formula, case, theory, remark, result
the gas-phase ligand exchange Rh(C2H4)2(acac) + AlCl3 → Rh(C2H4)2Cl + Al(acac)Cl2, acac: acetylacetonate, ωB97M-V//ωB97X-D3(BJ), not checked against measurements, reaction enthalpy at 298 K -78.5 kJ/mol; Gibbs energy of reaction at 100 °C and 1 bar -85.0 kJ/mol; Gibbs energy of reaction at 200 °C and 1 bar -86.5 kJ/mol; Gibbs energy of reaction at 300 °C and 1 bar -88.0 kJ/mol; Gibbs energy of reaction at 400 °C and 1 bar -89.5 kJ/mol
the gas-phase silylation SiH2I2 + Si2Cl6 → SiH2ISiCl3 + SiCl3I, -, r2SCAN-D4//ωB97X-D3(BJ), not checked against measurements, reaction enthalpy at 298 K 3.9 kJ/mol
vapor-phase conversion of GaF3 and SiH(CH3)3 into GaHF2 and SiF(CH3)3 by exchange of ligands, -, r2SCAN-D4//ωB97X-D3(BJ), not checked against measurements, reaction enthalpy at 298 K -102.2 kJ/mol
gas-phase reaction CF2C(OH)CHC(CF3)OH → CF2CCHC(CF3)O + H2O, -, rev-vdW-DF2//PBE0-D3(BJ), not checked against measurements, reaction enthalpy at 298 K 117.9 kJ/mol
gas-phase ligand exchange Co(tmeda)Cl2 + Al(C2H5)3 → Co(tmeda)(C2H5)Cl + Al(C2H5)2Cl, tmeda: tetramethylethylenediamine, ωB97M-V//ωB97X-D3(BJ), not checked against measurements, reaction enthalpy at 298 K 26.2 kJ/mol; Gibbs energy of reaction at 100 °C and 1 bar 24.0 kJ/mol; Gibbs energy of reaction at 200 °C and 1 bar 23.3 kJ/mol; Gibbs energy of reaction at 300 °C and 1 bar 22.5 kJ/mol; Gibbs energy of reaction at 400 °C and 1 bar 21.7 kJ/mol
the gas-phase ligand exchange NbI5 + Al(CH3)2Cl → NbClI4 + Al(CH3)2I, -, ωB97M-V//ωB97X-D3(BJ), not checked against measurements, reaction enthalpy at 298 K 0.5 kJ/mol; Gibbs energy of reaction at 100 °C and 1 bar -2.7 kJ/mol; Gibbs energy of reaction at 200 °C and 1 bar -3.9 kJ/mol; Gibbs energy of reaction at 300 °C and 1 bar -5.2 kJ/mol; Gibbs energy of reaction at 400 °C and 1 bar -6.6 kJ/mol
vapor-phase conversion of Al(CH3)2Cl and SiH(CH3)3 into AlH(CH3)2 and SiCl(CH3)3 by exchange of ligands, -, r2SCAN-D4//ωB97X-D3(BJ), not checked against measurements, reaction enthalpy at 298 K 60.0 kJ/mol
the gas-phase abstraction Ti(CH3)2Cp2 + Cl → Ti(CH2)(CH3)Cp2 + HCl, -, ωB97M-V//ωB97X-D3(BJ), this method missed its lab check on transition metals' reaction enthalpies, reaction enthalpy at 298 K -26.6 kJ/mol; Gibbs energy of reaction at 100 °C and 1 bar -37.8 kJ/mol; Gibbs energy of reaction at 200 °C and 1 bar -40.9 kJ/mol; Gibbs energy of reaction at 300 °C and 1 bar -44.2 kJ/mol; Gibbs energy of reaction at 400 °C and 1 bar -47.4 kJ/mol
gas-phase protolysis SiH(N(CH3)2)3 + PH3 → CH3N(CH3)Si(N(CH3)2)(PH2)N(CH3)CH3 + H2, -, r2SCAN-D4//ωB97X-D3(BJ), -, reaction enthalpy at 298 K -14.6 kJ/mol
gas-phase protolysis Pt(CH3)2CpF + HF → Pt(CH3)CpF2 + CH4, -, ωB97M-V//ωB97X-D3(BJ), this method missed its lab check on transition metals' reaction enthalpies, reaction enthalpy at 298 K 30.0 kJ/mol; Gibbs energy of reaction at 100 °C and 1 bar 31.0 kJ/mol; Gibbs energy of reaction at 200 °C and 1 bar 31.4 kJ/mol; Gibbs energy of reaction at 300 °C and 1 bar 31.9 kJ/mol; Gibbs energy of reaction at 400 °C and 1 bar 32.6 kJ/mol
gas-phase oxidative addition Ir(C2H4)Cp + HBr → IrH(C2H4)CpBr, -, r2SCAN-D4//ωB97X-D3(BJ), the same calculation in ωB97M-V missed its lab check on transition metals' reaction enthalpies, reaction enthalpy at 298 K -217.0 kJ/mol
gas-phase reaction Ru(NH2)2Cl2 + NH3 → Ru(NH2)3Cl + HCl, -, r2SCAN-D4//ωB97X-D3(BJ), the same calculation in ωB97M-V missed its lab check on transition metals' reaction enthalpies, reaction enthalpy at 298 K 48.6 kJ/mol
abstraction PtF6(g) + SiCl3(g) → PtF5(g) + SiCl3F(g), -, CCSD(T)//ωB97X-D3(BJ), the same calculation in ωB97M-V missed its lab check on transition metals' reaction enthalpies; strong spin-orbit coupling is left out, reaction enthalpy at 298 K -470.5 kJ/mol
gas-phase oxidative addition Ir(MeCp) + HBr → IrH(MeCp)Br, -, PBE0-D3(BJ)//ωB97X-D3(BJ), the same calculation in ωB97M-V missed its lab check on transition metals' reaction enthalpies; strong spin-orbit coupling is left out, reaction enthalpy at 298 K -369.3 kJ/mol
the gas-phase ligand exchange SiF4 + SiCl(CH3)3 → SiClF3 + SiF(CH3)3, -, r2SCAN-D4//ωB97X-D3(BJ), not checked against measurements, reaction enthalpy at 298 K 14.3 kJ/mol
gas-phase reaction Mo(N(CH3)2)4 + C6H5OH → Mo(OC6H5)(N(CH3)2)3 + HN(CH3)2, "second reactant: a molecular model of a phenolic hydroxyl; surface modeled: an oxidised carbon mask, or a resist", r2SCAN-D4//ωB97X-D3(BJ), not checked against measurements, reaction enthalpy at 298 K -27.7 kJ/mol